Relaxed structures from a DFT study of Sc on Si's site at the Si core of the 90° Shockley partial in SiC (F-43m)

They can include metastable forms and reference structures, such as a clean host or a free molecule. Learned potentials proposed many of the starting structures, and made any amorphous part.

The defect in the dipole's cell (C288ScSi287, charge -1), relaxed in r2SCAN:
576
Lattice="15.0888 -15.1411 0.0158 16.9147 15.1411 -0.0209 0 0 12.3218" pbc="T T T"
C 8.44 -7.878 0.016
Si 15.61 -7.254 0.006
Si 20.912 -7.266 0.004
C 15.642 -5.362 0.007
C 20.928 -5.389 0.009
Si 22.699 -4.79 0.026
Si 6.582 -4.71 0.008
Si 17.432 -4.739 0.006
C 22.751 -2.903 0.026
C 27.842 -2.911 0.007
C 6.491 -2.838 0.002
C 17.537 -2.848 0.004
Si 2.869 -2.201 0.004
Si 14.02 -2.182 0
Si 8.268 -2.145 0.036
C 14.289 -0.3 0
Si 6.102 0.345 0.014
C 16.289 2.215 0.004
C 27.272 2.163 0.002
C 11.104 2.385 0.017
Si 18.087 2.842 -0.002
Si 12.849 2.922 0.013
C 18.159 4.733 0.003
C 23.552 4.682 0.028
C 12.883 4.784 0.014
Si 25.354 5.336 0.004
Si 9.351 5.394 -0.002
Si 14.641 5.388 0.008
Si 19.952 5.352 0.006
C 9.343 7.25 0.007
C 19.963 7.247 0.002
C 14.64 7.265 0.009
Si 11.106 7.859 0.025
Si 16.402 7.892 0.001
Si 21.75 7.881 0.005
C 16.359 9.779 -0.004
C 21.715 9.776 -0.006
Si 12.825 10.361 0.007
Si 18.121 10.41 -0.009
C 7.773 -0.377 0.141
Si 23.548 2.757 0.065
C 11.08 9.722 0.051
Si 24.52 -2.323 0.17
Si 10.953 0.553 0.189
C 25.056 -0.497 0.604
C 26.59 -0.489 1.313
Si 8.8 0.517 1.291
C 13.059 -12.929 1.54
Si 14.826 -12.294 1.541
C 14.744 -10.403 1.544
C 20.04 -10.375 1.53
Si 11.133 -9.792 1.548
Si 16.517 -9.776 1.542
C 11.125 -7.871 1.543
C 16.494 -7.887 1.545
C 21.779 -7.884 1.545
Si 18.268 -7.262 1.543
Si 12.927 -7.242 1.546
C 18.293 -5.377 1.545
C 7.543 -5.301 1.546
C 12.956 -5.338 1.545
Si 20.067 -4.761 1.549
Si 9.361 -4.659 1.523
Si 14.765 -4.723 1.546
C 20.149 -2.874 1.543
C 9.412 -2.751 1.482
C 14.869 -2.829 1.547
Si 16.692 -2.204 1.541
Si 11.326 -2.147 1.536
C 22.174 -0.384 1.491
C 16.939 -0.318 1.528
Si 3.474 0.339 1.549
Si 18.764 0.308 1.5
Si 30.179 0.317 1.5
C 3.268 2.226 1.524
C 18.968 2.197 1.531
C 8.466 2.335 1.507
Si 26.274 2.733 1.55
Si 20.8 2.803 1.535
Si 5.002 2.892 1.506
Si 15.437 2.854 1.548
Si 10.213 2.959 1.549
C 15.504 4.741 1.548
C 20.85 4.708 1.544
C 26.247 4.672 1.537
Si 6.707 5.396 1.514
Si 17.28 5.369 1.544
C 22.666 7.25 1.548
C 17.291 7.26 1.542
Si 19.069 7.891 1.54
C 13.711 9.755 1.55
C 19.033 9.785 1.534
Si 15.459 10.399 1.536
Si 20.813 10.43 1.532
C 15.365 12.285 1.52
Si 17.105 12.933 1.516
C 16.895 14.825 1.498
Si 23.547 -7.293 1.557
Si 7.542 -7.229 1.559
C 23.541 -5.444 1.564
Si 25.289 -4.835 1.628
C 3.811 -2.819 1.551
Si 21.923 -2.275 1.556
Si 26.962 -2.325 1.554
Si 5.595 -2.132 1.556
C 5.283 -0.253 1.587
C 11.765 -0.297 1.61
Si 13.512 0.336 1.566
C 13.664 2.228 1.553
C 10.23 4.807 1.552
Si 22.657 5.329 1.567
Si 11.996 5.389 1.553
C 11.992 7.252 1.562
Si 13.749 7.878 1.55
C 25.26 -2.991 1.716
C 24.389 2.109 1.656
Si 23.922 0.233 1.869
Si 8.606 -2.09 3.042
C 9.152 -0.272 2.964
C 29.277 -0.331 3
Si 21.344 0.266 3.02
Si 27.403 0.269 2.958
Si 7.584 2.958 3.033
C 15.718 -12.925 3.082
Si 17.474 -12.29 3.084
C 12.053 -10.412 3.086
C 17.401 -10.404 3.085
Si 13.839 -9.776 3.084
Si 19.16 -9.771 3.082
C 8.441 -7.882 3.096
C 13.822 -7.878 3.086
C 19.135 -7.895 3.086
Si 15.61 -7.255 3.086
Si 20.899 -7.28 3.087
Si 10.234 -7.223 3.088
C 15.641 -5.363 3.086
C 20.903 -5.42 3.09
C 10.252 -5.303 3.082
Si 22.667 -4.847 3.096
Si 12.074 -4.696 3.093
Si 17.43 -4.741 3.086
Si 6.647 -4.629 3.089
C 22.674 -3.02 3.092
C 17.531 -2.851 3.083
C 27.843 -2.899 3.1
C 12.16 -2.799 3.103
C 6.64 -2.662 3.082
Si 2.856 -2.197 3.078
Si 14.019 -2.185 3.096
Si 19.324 -2.228 3.08
C 2.604 -0.308 3.07
C 14.306 -0.303 3.118
C 19.552 -0.339 3.057
Si 0.817 0.323 3.059
Si 16.111 0.324 3.09
Si 10.897 0.355 3.131
C 11.034 2.245 3.08
C 16.296 2.213 3.085
C 21.665 2.155 3.097
C 27.248 2.169 3.061
C 5.83 2.351 3.064
Si 18.094 2.84 3.077
Si 29.038 2.827 3.055
Si 12.802 2.861 3.089
C 12.854 4.742 3.091
C 18.165 4.735 3.081
C 23.55 4.682 3.128
C 7.584 4.81 3.056
Si 25.355 5.332 3.086
Si 9.346 5.401 3.085
Si 14.623 5.366 3.087
Si 19.96 5.358 3.083
C 14.63 7.248 3.088
C 9.34 7.256 3.09
C 19.977 7.264 3.079
Si 11.107 7.85 3.107
Si 16.395 7.884 3.082
Si 21.77 7.907 3.083
C 11.088 9.704 3.132
C 16.354 9.771 3.076
C 21.757 9.829 3.072
Si 12.823 10.361 3.095
Si 18.117 10.407 3.071
C 18.014 12.295 3.058
Si 14.46 12.92 3.051
Si 6.018 0.495 3.176
Si 23.538 2.758 3.185
Si 24.354 -2.347 3.268
C 23.845 -0.513 3.732
Si 8.117 0.519 4.265
C 22.306 -0.504 4.407
C 26.734 -0.376 4.544
C 13.04 -12.932 4.618
Si 14.815 -12.297 4.623
C 14.738 -10.405 4.627
C 20.037 -10.372 4.635
Si 11.152 -9.772 4.631
Si 16.512 -9.777 4.627
C 11.137 -7.863 4.629
C 16.49 -7.888 4.629
C 21.78 -7.883 4.63
Si 18.264 -7.266 4.629
Si 23.546 -7.284 4.644
Si 7.542 -7.227 4.635
Si 12.933 -7.239 4.629
C 18.286 -5.383 4.629
C 23.542 -5.427 4.648
C 7.543 -5.298 4.629
C 12.964 -5.342 4.631
Si 20.06 -4.774 4.629
Si 14.77 -4.725 4.63
Si 9.355 -4.648 4.632
C 20.134 -2.898 4.625
C 3.794 -2.833 4.613
C 14.879 -2.837 4.632
C 9.396 -2.727 4.637
Si 21.904 -2.331 4.614
Si 26.956 -2.269 4.63
Si 16.696 -2.205 4.626
Si 5.565 -2.14 4.612
C 5.155 -0.283 4.638
C 16.952 -0.32 4.622
Si 3.412 0.33 4.623
Si 18.75 0.312 4.604
Si 30.147 0.313 4.562
C 3.259 2.225 4.614
C 13.647 2.225 4.632
C 18.959 2.203 4.619
C 8.442 2.329 4.559
Si 15.43 2.848 4.625
Si 20.782 2.818 4.622
Si 26.344 2.811 4.635
Si 4.991 2.897 4.619
Si 10.197 2.897 4.616
C 15.498 4.736 4.626
C 20.845 4.719 4.627
C 26.283 4.715 4.62
C 10.221 4.767 4.619
Si 22.651 5.342 4.648
Si 6.706 5.394 4.608
Si 11.985 5.37 4.633
Si 17.278 5.365 4.622
C 11.986 7.238 4.643
C 17.288 7.255 4.62
C 22.664 7.258 4.628
Si 13.744 7.868 4.63
Si 19.068 7.886 4.619
C 13.71 9.743 4.628
C 19.029 9.778 4.61
Si 15.454 10.397 4.614
Si 20.807 10.422 4.609
C 15.358 12.286 4.597
Si 17.096 12.932 4.592
C 16.871 14.825 4.569
Si 25.297 -4.824 4.686
C 25.275 -2.972 4.74
Si 11.291 -2.141 4.664
C 11.612 -0.266 4.714
Si 13.45 0.343 4.662
C 24.562 2.143 4.739
Si 24.99 0.261 4.952
C 7.825 -0.252 5.942
Si 8.299 -2.091 6.095
C 19.639 -0.341 6.106
C 29.359 -0.335 6.122
Si 0.798 0.319 6.146
Si 6.04 0.339 6.142
Si 21.516 0.257 6.05
Si 27.567 0.267 6.079
C 5.887 2.238 6.137
C 21.696 2.155 6.138
Si 7.608 2.914 6.128
C 7.587 4.78 6.139
Si 18.114 10.404 6.148
C 18.008 12.292 6.134
Si 14.465 12.911 6.139
C 15.714 -12.927 6.165
Si 17.472 -12.292 6.17
C 12.056 -10.407 6.172
C 17.402 -10.403 6.17
Si 13.841 -9.773 6.171
Si 19.163 -9.766 6.175
C 8.441 -7.879 6.175
C 13.822 -7.876 6.171
C 19.143 -7.885 6.172
Si 15.61 -7.254 6.171
Si 20.911 -7.268 6.173
Si 10.234 -7.222 6.171
C 15.641 -5.362 6.172
C 20.927 -5.389 6.174
C 10.255 -5.303 6.168
Si 22.698 -4.79 6.188
Si 6.591 -4.691 6.166
Si 12.078 -4.697 6.174
Si 17.431 -4.739 6.17
C 22.751 -2.903 6.187
C 27.84 -2.913 6.167
C 6.508 -2.804 6.154
C 12.174 -2.809 6.183
C 17.536 -2.848 6.167
Si 2.848 -2.203 6.154
Si 14.025 -2.186 6.175
Si 19.336 -2.225 6.157
C 2.582 -0.317 6.158
C 14.326 -0.307 6.167
Si 16.111 0.324 6.154
C 16.294 2.213 6.162
C 27.271 2.162 6.164
C 11.062 2.319 6.17
Si 18.089 2.842 6.157
Si 23.549 2.757 6.225
Si 29.048 2.836 6.152
Si 12.818 2.887 6.171
C 18.16 4.732 6.162
C 23.553 4.682 6.188
C 12.866 4.759 6.172
Si 25.354 5.335 6.163
Si 9.347 5.388 6.156
Si 14.629 5.374 6.167
Si 19.954 5.353 6.165
C 9.34 7.245 6.162
C 19.965 7.25 6.162
C 14.632 7.254 6.169
Si 11.102 7.854 6.184
Si 16.395 7.885 6.161
Si 21.753 7.886 6.165
C 11.078 9.719 6.21
C 16.352 9.772 6.154
C 21.721 9.784 6.152
Si 12.823 10.358 6.167
Si 24.52 -2.323 6.331
Si 10.879 0.46 6.325
C 25.056 -0.498 6.765
C 26.589 -0.49 7.475
Si 8.732 0.458 7.487
C 8.485 2.322 7.646
C 13.057 -12.931 7.705
Si 14.823 -12.295 7.707
C 14.743 -10.404 7.709
C 20.049 -10.405 7.705
Si 11.132 -9.792 7.713
Si 16.515 -9.777 7.71
C 11.126 -7.871 7.713
C 16.494 -7.888 7.71
C 21.781 -7.9 7.709
Si 18.267 -7.262 7.711
Si 23.547 -7.299 7.718
Si 7.54 -7.231 7.714
Si 12.927 -7.242 7.713
C 18.292 -5.377 7.71
C 23.54 -5.448 7.724
C 7.531 -5.305 7.705
C 12.958 -5.34 7.717
Si 20.067 -4.762 7.712
Si 14.766 -4.723 7.713
Si 9.339 -4.618 7.687
C 20.149 -2.874 7.705
C 3.774 -2.845 7.696
C 14.873 -2.831 7.717
C 9.345 -2.658 7.653
Si 21.923 -2.276 7.717
Si 26.962 -2.326 7.715
Si 5.543 -2.183 7.694
Si 16.694 -2.203 7.706
Si 11.3 -2.114 7.711
C 22.174 -0.384 7.652
C 5.23 -0.305 7.682
C 11.817 -0.293 7.727
C 16.945 -0.318 7.694
Si 3.451 0.321 7.685
Si 13.535 0.341 7.72
Si 18.767 0.308 7.664
Si 30.175 0.315 7.668
C 3.278 2.214 7.688
C 13.669 2.233 7.708
C 18.969 2.197 7.692
Si 26.273 2.732 7.711
Si 20.8 2.801 7.695
Si 5.029 2.85 7.69
Si 15.439 2.855 7.703
Si 10.211 2.966 7.695
C 15.505 4.742 7.705
C 20.849 4.705 7.703
C 26.246 4.672 7.699
C 10.23 4.814 7.701
Si 22.656 5.326 7.726
Si 6.715 5.372 7.69
Si 11.997 5.392 7.711
Si 17.279 5.367 7.702
C 22.663 7.245 7.707
C 11.991 7.254 7.72
C 17.286 7.256 7.701
Si 13.748 7.879 7.71
Si 19.063 7.881 7.699
C 13.71 9.755 7.71
C 19.02 9.773 7.691
Si 15.457 10.398 7.695
Si 20.794 10.408 7.688
C 15.363 12.283 7.681
Si 17.101 12.93 7.677
C 16.887 14.822 7.672
Si 25.288 -4.837 7.788
C 24.388 2.109 7.817
C 25.26 -2.993 7.876
Si 23.921 0.233 8.03
C 7.836 -0.327 8.929
Si 8.266 -2.11 9.132
Si 27.403 0.269 9.122
Si 10.974 0.505 9.147
C 15.727 -12.928 9.245
Si 17.487 -12.3 9.246
C 12.052 -10.414 9.249
C 17.405 -10.412 9.247
Si 13.839 -9.777 9.248
Si 19.168 -9.786 9.246
C 13.822 -7.881 9.249
C 19.139 -7.905 9.248
Si 15.61 -7.256 9.249
Si 20.902 -7.289 9.249
Si 10.227 -7.209 9.248
C 15.643 -5.364 9.25
C 10.238 -5.268 9.24
Si 6.583 -4.706 9.246
Si 17.431 -4.739 9.249
C 17.534 -2.85 9.246
C 6.491 -2.83 9.234
Si 2.854 -2.209 9.239
Si 19.325 -2.228 9.242
C 2.631 -0.319 9.236
C 19.551 -0.338 9.221
C 29.277 -0.332 9.167
Si 0.833 0.319 9.226
Si 6.127 0.332 9.192
Si 21.344 0.266 9.182
C 5.914 2.223 9.219
C 16.296 2.214 9.243
C 27.247 2.168 9.224
C 11.092 2.365 9.229
Si 18.093 2.838 9.237
Si 29.037 2.825 9.218
Si 7.652 2.872 9.228
Si 12.838 2.912 9.244
C 18.161 4.729 9.241
C 7.598 4.763 9.222
C 12.88 4.781 9.249
Si 19.954 5.347 9.243
Si 25.354 5.333 9.246
Si 9.349 5.395 9.245
Si 14.638 5.385 9.246
C 19.962 7.244 9.24
C 9.34 7.253 9.249
C 14.638 7.262 9.248
Si 16.398 7.889 9.242
Si 21.75 7.878 9.243
C 16.354 9.774 9.236
C 21.714 9.775 9.231
Si 18.115 10.404 9.231
C 18.012 12.292 9.219
Si 14.461 12.92 9.214
C 8.439 -7.879 9.255
C 20.904 -5.426 9.251
Si 22.668 -4.851 9.257
Si 12.067 -4.681 9.254
C 22.675 -3.022 9.253
C 27.844 -2.898 9.262
C 12.146 -2.782 9.266
Si 14.016 -2.177 9.258
C 14.306 -0.299 9.283
Si 16.111 0.325 9.254
C 21.664 2.154 9.259
Si 23.537 2.758 9.346
C 23.549 4.681 9.288
Si 11.108 7.851 9.267
C 11.088 9.704 9.292
Si 12.823 10.363 9.256
Si 24.354 -2.348 9.429
C 23.845 -0.514 9.893
C 22.307 -0.505 10.568
C 26.733 -0.376 10.706
Sc 8.946 0.165 10.692
Si 30.156 0.313 10.725
C 16.888 14.824 10.734
C 13.044 -12.933 10.779
Si 14.819 -12.3 10.782
C 14.739 -10.407 10.787
C 20.056 -10.407 10.781
Si 11.15 -9.77 10.789
Si 16.514 -9.78 10.785
C 11.136 -7.858 10.783
C 16.491 -7.89 10.788
C 21.784 -7.895 10.789
Si 18.265 -7.266 10.785
Si 23.549 -7.288 10.805
Si 7.539 -7.233 10.797
Si 12.933 -7.236 10.786
C 18.288 -5.384 10.788
C 23.543 -5.43 10.81
C 7.527 -5.308 10.788
C 12.963 -5.339 10.785
Si 20.061 -4.775 10.788
Si 25.298 -4.825 10.847
Si 14.77 -4.723 10.788
Si 9.324 -4.609 10.773
C 20.135 -2.898 10.785
C 3.782 -2.845 10.782
C 14.879 -2.835 10.789
C 9.303 -2.611 10.76
Si 21.905 -2.332 10.775
Si 26.957 -2.269 10.792
Si 5.555 -2.194 10.778
Si 16.695 -2.204 10.786
Si 11.261 -2.108 10.798
C 5.301 -0.307 10.768
C 16.946 -0.319 10.788
Si 3.497 0.32 10.766
Si 18.747 0.312 10.768
Si 13.426 0.369 10.802
C 3.291 2.212 10.766
C 13.656 2.244 10.79
C 18.956 2.202 10.781
C 8.511 2.325 10.761
Si 5.041 2.845 10.761
Si 20.78 2.816 10.784
Si 26.343 2.812 10.796
Si 15.437 2.854 10.784
Si 10.22 2.951 10.777
C 15.504 4.743 10.787
C 20.842 4.715 10.789
C 26.281 4.717 10.781
C 10.244 4.809 10.784
Si 22.649 5.337 10.81
Si 6.721 5.374 10.763
Si 12.003 5.395 10.794
Si 17.28 5.366 10.783
C 11.996 7.257 10.805
C 17.288 7.256 10.782
C 22.659 7.251 10.79
Si 13.753 7.88 10.791
Si 19.064 7.88 10.78
C 13.715 9.752 10.79
C 19.022 9.773 10.773
Si 15.459 10.402 10.776
Si 20.797 10.406 10.771
C 15.364 12.291 10.76
Si 17.105 12.933 10.757
C 25.276 -2.972 10.901
C 11.553 -0.213 10.851
C 24.562 2.144 10.901
Si 24.989 0.261 11.113
Si 21.516 0.257 12.211
Si 27.569 0.268 12.239
C 15.724 -12.927 12.319
Si 17.483 -12.296 12.318
C 12.056 -10.406 12.329
C 17.406 -10.406 12.322
Si 13.841 -9.773 12.328
Si 19.167 -9.768 12.314
C 13.822 -7.876 12.328
C 19.145 -7.886 12.322
Si 10.232 -7.219 12.319
C 10.25 -5.294 12.302
Si 12.074 -4.693 12.319
C 12.167 -2.797 12.312
Si 19.336 -2.226 12.317
C 2.649 -0.311 12.313
C 19.639 -0.342 12.267
C 29.36 -0.334 12.28
Si 0.832 0.321 12.301
Si 16.095 0.327 12.315
C 5.906 2.238 12.31
C 21.695 2.155 12.3
Si 29.049 2.837 12.311
Si 7.635 2.907 12.264
C 7.592 4.782 12.308
C 18.022 12.3 12.303
Si 14.467 12.912 12.301
